Calculated properties

Task: estimate the r2SCAN result for Pt3NiAl5 (P3m1).
Answer: volume per atom 16.7 Å³ per atom

Task: estimate the SG4 result for Nb$_{2}$TiSi$_{3}$Ge$_{3}$ (C2).
Answer: volume per atom 14.9 Å³ per atom

Q: What does PBEsol give for SnPb$_{3}$SSe$_{3}$ (Cm) (remark: doubtful: it relaxed to a cell whose proportions differ from the given one's by over 8%)?
A: The volume per atom is 27.1 Å³ per atom.

Q: What does PBEsol give for Y4TeS4 (P-1)?
A: The volume per atom is 24.8 Å³ per atom.

Q: What does rev-vdW-DF2 give for Ge$_{2}$SnCl$_{8}$ (C2/m)?
A: The volume per atom is 27.3 Å³ per atom.

Q: What does SevenNet-l3i5 (machine-learned potential) give for CoAl3 (P-3m1)?
A: The volume per atom is 14.4 Å³ per atom.

Q: What does r2SCAN give for Ru2CuAl3 (Pmma)?
A: The volume per atom is 13.2 Å³ per atom.

Q: What does PET-OMAD-S (machine-learned potential) give for In$_{2}$Cu$_{2}$SiGeSe$_{8}$ (C2)?
A: The volume per atom is 24.7 Å³ per atom.

Task: estimate the r2SCAN result for Ti2Co2Pd (P4/mbm).
Answer: volume per atom 13.3 Å³ per atom

Task: estimate the PET-OMat-S (machine-learned potential) result for Ge7Sb (R3m).
Answer: volume per atom 21.3 Å³ per atom

Q: What does r2SCAN+D3(BJ) give for In4PbGe3Te4 (Pm)?
A: The volume per atom is 32.8 Å³ per atom.

Task: estimate the r2SCAN result for Cu$_{2}$AuSbS$_{4}$ (Fmm2).
Answer: volume per atom 20.6 Å³ per atom

Task: estimate the PBEsol result for Cd$_{2}$OS (Pmmn).
Answer: volume per atom 17.2 Å³ per atom

Task: estimate the HSE06 result for CsRbInBiI6 (R3).
Answer: volume per atom 50.2 Å³ per atom

Task: estimate the r2SCAN result for GaCu$_{4}$Pd$_{7}$ (P$\bar{3}$m1).
Answer: volume per atom 13.7 Å³ per atom

Task: estimate the r2SCAN result for SnTi$_{3}$ (Pm$\bar{3}$m).
Answer: volume per atom 18.0 Å³ per atom

Task: estimate the r2SCAN result for VCsSe$_{2}$ (C2/c).
Answer: volume per atom 35.0 Å³ per atom

Task: estimate the PBEsol result for Sn$_{2}$SeTe (Pmm2).
Answer: volume per atom 29.0 Å³ per atom

Q: What does TM give for Ta2WMo5 (Fmmm)?
A: The volume per atom is 16.1 Å³ per atom.

Q: What does PBEsol give for InHgPS (Cm)?
A: The volume per atom is 25.4 Å³ per atom.

Task: estimate the PBEsol result for CdZn2S2Se (R3m).
Answer: volume per atom 21.9 Å³ per atom

Task: estimate the PBEsol result for Sc$_{4}$ZnC$_{2}$Bi (P$\bar{6}$m2).
Answer: volume per atom 17.6 Å³ per atom

Q: What does PBEsol give for In$_{2}$AuCu$_{3}$Ir$_{2}$Sc$_{8}$ (Pm)?
A: The volume per atom is 18.1 Å³ per atom.

Q: What does PET-OMAD-S (machine-learned potential) give for WZnN$_{2}$ (P6$_{3}$/mmc)?
A: The volume per atom is 9.8 Å³ per atom.